| formula | symmetry | theory | remark | highest optical phonon frequency at Γ [cm^-1] |
|---|---|---|---|---|
| TaAu₅ | P4/mmm, tetragonal | PBEsol | without LO-TO splitting | 171 |